Computed values

HSE06 ΔSCF on r2SCAN+rVV10 geometries run on monoclinic HfO2(-111) fluorinated to 18.3 F atoms/nm², C atom (bonded to 2 H, O and C) of intact adsorbed EtOH, areal coverage of 0.76 per square nanometer (remark: not checked against measurements; the surface is metastable, as it has a lower form; a bond of the surface opens) finished: core-level C 1s binding-energy shift (relative to C bonded to 2 H, O and C in gaseous EtOH) = 0.59 eV
HSE06 ΔSCF on r2SCAN+rVV10 geometries run on (101) face of alpha-cristobalite SiO2 carrying 4.9 hydroxyls per square nanometre as single silanols, C atom (in a molecule with no bond to the surface; bonded to 3 H and N; one of 2 alike) of intact adsorbed HNMe2, areal coverage of 0.61 per square nanometer (remark: not checked against measurements) finished: core-level C 1s binding-energy shift (relative to C bonded to 3 H and N in gaseous HNMe2) = -0.08 eV
RPBE ΔSCF on r2SCAN+rVV10 geometries run on 0.25 ML O(hcp)/Ru(0001)-(2×2), C atom (bonded to 2 H and 2 C) of intact adsorbed (2,4-dimethylpentadienyl)(ethylcyclopentadienyl)ruthenium, areal coverage of 0.99 per square nanometer (remark: not checked against measurements; the hole is probably overscreened in this small cell) finished: core-level C 1s binding-energy shift (relative to C bonded to 2 H and 2 C in gaseous Ru(EtCp)(dmpd), after adding the adsorbate-free surface's work function) = -0.08 eV
PBEsol ΔSCF on r2SCAN+rVV10 geometries run on hydroxyl-covered (0001) face of alpha-Al2O3 bearing 15.3 bridged OH groups per square nanometre, C atom (in CH3AlCl; bonded to 3 H and Al) of the adsorbed product of the step O-H* + AlMe2Cl → O-AlMeCl* + CH4, areal coverage of 0.73 per square nanometer (remark: not checked against measurements; the product may have lower forms) finished: C 1s binding energy shift relative to C bonded to 3 H and Al in gas-phase AlMe2Cl = -2.66 eV
PBEsol ΔSCF on r2SCAN+rVV10 geometries run on bare Mo(110) slab, C atom (in C5H13O2Si; bonded to 2 H and 2 C) of reacted Si(nPr)(OMe)3 (split into C5H13O2Si (on Mo) and CH3O (on Mo)), areal coverage of 0.65 per square nanometer (remark: not checked against measurements; other products may be lower) finished: core-level C 1s binding-energy shift (relative to C bonded to 2 H and 2 C in gaseous Si(nPr)(OMe)3, after adding the adsorbate-free surface's work function) = -0.86 eV
PBEsol ΔSCF on r2SCAN+rVV10 geometries run on pristine p(2×2)-reconstructed Si(100) with buckled dimers, C atom (bonded to 3 H and F) of intact adsorbed CH3F, areal coverage of 0.85 per square nanometer (remark: not checked against measurements; less sure, as electrons probably drifted into a level that the hole pulls down) finished: C 1s XPS chemical shift vs. the C atom bonded to 3 H and F in the free CH3F molecule = -1.41 eV